Calculated properties

Si(110), with one H on each top Si atom, one impact of a neutral 25 eV Ar atom, incident along the normal, aimed at a point 0.1 Å from the highest Si atom, on a line that passes 0.91 Å from H 1.2 Å above the top and 0.10 Å from Si at the top, slab at 0 K
functional: r²SCAN+rVV10 on r²SCAN geometries
remark: not checked against measurements; one trajectory, not a mean
ΔE from the pre-impact slab and free projectile to the relaxed slab and everything that left it, at rest: 4.58 eV

clean wurtzite ZnO(10-10) slab, ordered monolayer of the thiol C11H24S (R-SH → RS* + H*, R = undecyl, H* on a surface anion), coverage 3.98 molecules nm⁻², 2 per surface cell
functional: rev-vdW-DF2
remark: this kind of calculation missed its lab check
d_SAM (top uncoated-surface atom to top adsorbate atom, excl. H): 11.8 Å

bare TiN(100) surface, band of the Mo-O stretch of O bonded to Mo and Ti (mixed with the Ti-O stretch of O bonded to Mo and Ti; the lower in wavenumber of 2 such; one mode per cell) at the reacting site after the step MoO2Cl2 → MoO2Cl* + Cl*, supercell cross-section 1.2 nm²
functional: r²SCAN+rVV10
remark: not checked against measurements; the product may have lower forms
IR intensity per cell with the field normal to the surface: 13 km/mol

amorphous oxide of Ga and Zn in the atomic ratio 1:5, O atom (bonded to 1 Ga and 3 Zn at 1.90 to 2.18 Å), defect-free, melt-quenched sample 7
functional: r²SCAN with semicore states
remark: such values missed their lab check; a learned potential made the glass
¹⁷O quadrupole coupling constant (C_Q): -4.06 MHz

wurtzite GaN with Sr on 25% of the cation sites and Si on 25% of the cation sites, stress-free, one quasi-random Ga24Sr12Si12N48 cell
functional: r²SCAN+rVV10
remark: not checked against measurements
longitudinal bulk acoustic wave velocity along the c axis, open circuit: 7.09 km/s

alpha-aluminum(III) oxide (R-3c), Sc at the Al position, total magnetic moment 0 μB for q = 0 and 1 μB for q = -1
functional: hybrid DFT (HSE06)
remark: from an extrapolated curve; such values missed their lab check
energy released on relaxing charge state -1 from the equilibrium geometry of charge state 0 to its own: 1.09 eV
Huang-Rhys parameter for charge state -1, from the relaxed geometry of charge state 0: 13

cubic diamond (carbon), Be-Mg pair (Be_C–Mg_C), charge -1, spin 1/2, about Cs symmetry, nucleus: C with 4 C at 1.49 to 1.55 Å, 1.49 Å from the atom with the most spin
functional: hybrid DFT (HSE06)
carbon-13 contact hyperfine coupling: -17.6 MHz
dipolar part of the ¹³C hyperfine interaction, (A∥ − A_iso)/2: 0.98 MHz
Voronoi spin population of the atom: -0.004 electrons
s-orbital spin population in the atom's PAW sphere: -0.003 electrons
p-projected spin magnetization within the atom's PAW sphere: -0.009 electrons

N diffusion into the Al/Ni-terminated NiAl(110) surface, 5.7 N/nm² (4/cell), weakest-bound adatom, surface → subsurface (≤ 2.15 Å deep), most stable site of each, rest on the surface
functional: r²SCAN+rVV10 + harmonic transition-state theory on rescaled rev-vdW-DF2 geometries and vibrations
remark: not checked against measurements
decadic logarithm of the 200 °C rate coefficient in s⁻¹: -1.9
decadic logarithm of the 300 °C rate coefficient in s⁻¹: 0.7
decadic logarithm of the 400 °C rate coefficient in s⁻¹: 2.6

Ga monomer on W(100)
functional: DFT (PBEsol)
remark: the same calculation in r2SCAN+rVV10 missed its lab check on barriers
surface migration energy by the hopping mechanism, easiest direction: 1.270 eV
activation energy for surface diffusion by hopping, second-lowest-barrier direction: 1.560 eV
activation energy for adatom exchange with a surface atom: 1.864 eV

Ta2C (ditantalum carbide) (P-3m1), Zn at the C position
functional: DFT (r2SCAN)
net Bader charge of zinc: -1.12 e
Zn magnetic moment: 0 μ_B
relaxation volume ΔV_rel: 11.2 Å³
shortest Zn-Ta interatomic distance: 2.38 Å

gas-phase dissociation LaPhCl2⁺ (rearranged) → LaCl2 + Ph⁺
functional: ωB97M-V//ωB97X-D3(BJ)
remark: not checked against measurements
dissociation energy at 0 K: 4.08 eV

TiRu (Pm-3m), Y diffusion by exchange with a vacancy, Ti sublattice, paired with V_Ti, rich limits at the elemental references or the onset of spontaneous vacancy formation, other compounds not considered
functional: optB86b-vdW on r²SCAN geometries
remark: the same calculation in r2SCAN missed its lab check; an upper bound; diffusion in real samples may be far faster
Ea for diffusion, equilibrium cv, Ru-rich: 4.31 eV
Ea for diffusion, equilibrium cv, Ti-rich: 5.84 eV

α-AlF3(01-12) carrying one AlF3 adspecies, ligand transfer F* + GeCl4 → Cl* + GeFCl3, which hands Cl to the added Al atom (originally bonded to 5 F), 1.92 nm^2 surface supercell
functional: HSE06-D3(BJ)//r²SCAN+rVV10
remark: not checked against measurements
ΔE_ads before reaction (negative if bound): -0.66 eV
ΔE_rxn (separated reactants → adsorbed products, before desorption): 0.25 eV
overall reaction energy for the lowest-energy surface structure found, separated reactants to separated products: 0.40 eV

aminated monoclinic-phase HfO2(001) surface with 3.8 nm⁻² bridging NH2 plus 3.8 nm⁻² bridging OH, band of the O-H stretch of hydrogen-bonded OH bonded to two Hf (one mode per cell) at the reacting site after the step N-H* + SiMe3(NMe2) → N-SiMe3* + HNMe2, supercell cross-section 1.1 nm²
functional: r²SCAN+rVV10
remark: the product may have lower forms
average length of the stretching bonds: 1.000 Å
axial component of the bond's Cartesian interatomic force constant: 32.1 eV/Å²
H···O hydrogen bond distance: 1.67 Å

rearranged form of fluorinated β-Ga2O3(010), with terminal F and bridging F, recoil ejection of F from the surface, one trajectory with 6.866 eV imparted along the outward normal to F lying 0.31 Å below the uppermost atom and held to the surface by 2 F-Ga bonds, 1.37 nm² surface cell at 0 K
functional: r²SCAN molecular dynamics
maximum attractive force on the departing F atom: 3.84 eV/Å
upward displacement of the F atom at maximum force: 0.80 Å
θ_exit (from the surface normal, as the F comes clear): 6 degrees
surface-parallel component of the F kinetic energy at escape: 0.01 eV
E_kin of the slab at the instant the ejected F clears the surface: 0.09 eV
max atomic displacement (slab atoms, at the time of F escape): 0.20 Å

HCHO(ads) → HCO(ads) + H(ads) on Al/Cu-terminated η2-CuAl(001) in the b < c < a axis setting
functional: RPBE//rev-vdW-DF2
remark: not checked against measurements
ΔrE for separately adsorbed species: 0.69 eV